Simulation summary

## GaSb3STe5 in R3m
optB88-vdW results
DOS near E_F (about ±0.2 eV): 0.138 states/eV per atom